Calculated properties

- rhombohedral perovskite LaAlO3, Fe on the Al site (FeAl), net spin moment: 3 μB for charge +2, 2 μB for charge +1: DD-r2SCAN + one-dimensional multiphonon theory with HSE06 coupling (remark: the spin is unsure; a lower electronic state was found; such values missed their lab check badly, and real capture can be far faster) direct multiphonon-emission cross section for valence-band hole capture at 300 K, q = +1 5.5e-19 cm²
- rutile GeO2, W on the Ge site (WGe), net spin moment: 0 μB for charge +2, 1 μB for charge +1: DD-r2SCAN + one-dimensional multiphonon theory with HSE06 coupling (remark: other routes probably dominate; such values missed their lab check badly, and real capture can be far faster) electron capture cross-section σ_n at 300 K via direct multiphonon emission, defect charge q = +2 before capture 5.2e-23 cm²
- hexagonal BN, B on the N site (BN), net spin moment: 1 μB for charge +1, 0 μB for charge 0: DD-r2SCAN + one-dimensional multiphonon theory with HSE06 coupling (remark: one vibration describes it poorly; from an extrapolated curve; depends on where the coupling is taken; such values missed their lab check badly, and real capture can be far faster) direct multiphonon-emission cross section for valence-band hole capture at 300 K, q = 0 1.3e-15 cm²
- 3C-SiC in F-43m, No. 216, Cu on the Si site (CuSi), net spin moment: 3 μB for charge 0, 2 μB for charge -1: DD-r2SCAN + one-dimensional multiphonon theory with HSE06 coupling (remark: the spin is unsure; the carrier changes its orbital on the way; from an extrapolated curve; other routes probably dominate; such values missed their lab check badly, and real capture can be far faster) electron capture cross-section σ_n at 300 K via direct multiphonon emission, defect charge q = 0 before capture 2.9e-19 cm², direct multiphonon-emission cross section for valence-band hole capture at 300 K, q = -1 2.1e-21 cm²